compound, symmetry, system, method, remark, result, experiment
CaMgH4, P2_1/m, "neutral H vacancy (V_H) (site 3 of 4), 24-atom cell, from the pure elements", PET-OMat-S (machine-learned potential), -, ΔEf 1.4 eV, -
rocksalt rubidium bromide, -, "neutral Br vacancy (V_Br), 32-atom cell, Br-rich", r2SCAN meta-GGA, doubtful, ΔEf 4.5 eV, -
Ag3Cd, P63/mmc, "(0001) surface, 7.2 Å film", DFT (PBEsol), -, nearest-neighbor distance averaged over all atoms 2.888 Å; slab thickness between the outermost nuclei 5.065 Å; closest atom–atom distance 2.884 Å, -
ordered Al0.5Ga0.5N(11-20), P3m1, 6.3 Å film, HSE06@PBE, -, electron affinity χ 3.3 eV, -
VNb2CN2, P-6m2, "Bi substituting for vanadium (Bi_V), 1 in 4", DFT (PBEsol), -, electronic density of states near the Fermi level (within about 0.4 eV) 0.471 states/eV per atom, -
TaGeSi, P3212, -, DFT (PBE), -, electronic density of states near the Fermi level (within about 0.4 eV) 0.320 states/eV per atom, -
fluorite calcium fluoride, -, -, GLLB-SC, -, calculated bandgap energy 13.0 eV, band gap 12.0 eV (298 K)
chalcopyrite CdGeAs2, I-42d, "(110) surface, 4.3 Å film", HSE06 hybrid DFT, -, ionisation energy 5.7 eV, -
TiAu4, C2/m, "Mo substituting for Ti (Mo_Ti), 1 in 6", DFT (PBEsol), doubtful: it includes the strain energy of another functional's geometry, substitution energy E_sub 3.0 eV, -
ordered W0.5Mo0.5Te2, Pmn2_1, "ultrathin sheet, 2 layers", PBE+D3(BJ), -, nearest-neighbor distance averaged over all atoms 2.740 Å; distance between the outermost atomic planes 10.99 Å; average layer spacing d_avg 6.834 Å, -
GaAlB2N4, P3m1, "(11-20) surface, 5.8 Å film", PET-MAD-S 1.6 (machine-learned potential), -, surface energy σ 0.4 J/m², -
CoCu3(001), C2/c, 5.3 Å film, DFT (PBEsol), -, net magnetization 0.4 μ_B/atom, -
CdZnSeTe, Pmm2, "As substituting for Se (As_Se), 1 in 8", DFT (PBE), doubtful, net spin magnetization integrated over the cell 0.218 μ_B; largest local magnetic moment (spin contribution) 0.029 μ_B, -
HfTi2NbO8, C222, -, DFT (PBE), -, V/N 13 Å³ per atom, -
Cr, Im-3m, "(001) surface, 7.0 Å film", r2SCAN meta-GGA, doubtful, net magnetization 0.8 μ_B/atom, -
H5AsP2O10, P-1, -, DFT-LDA, -, ΔH_mix relative to H5As3O10 (P-1) and H5P3O10 (P-1) -42.31 meV/atom, -